Computed values

[rev-vdW-DF2] the reaction MoO2Br2* + H* → MoO2Br* + HBr* on Si-terminated hexagonal MoSi2(10-11): d(Mo–Br) at the transition state for the bond being cleaved = 3.04 Å, r(Br···H) of the newly forming bond in the transition structure = 1.47 Å, absolute value of the transition-state imaginary frequency, frozen slab = 29 cm^-1, q_ads(TS), net Bader charge = -1.72 e, ZPE correction to the forward barrier = -0.03 eV
[rev-vdW-DF2] MoNBr* dissociation to MoN* and Br* on the Mo/N termination of β-Mo2N(001) (remark: the saddle has no imaginary mode on a rigid slab): d(Mo–Br) at the transition state for the bond being cleaved = 4.08 Å, q_ads(TS), net Bader charge = -1.04 e, ZPE correction to the forward barrier = -0.02 eV